Calculated properties

Calculations on Rb2LiAlH6 (Fm-3m) with HSE06 yield a calculated band gap of 3.29 eV.

Calculations on Ca2Lu2O5 (P4/mmm) with HISS+SOC yield a lowest optical phonon at the zone centre (negative if imaginary) of -169.7 cm⁻¹.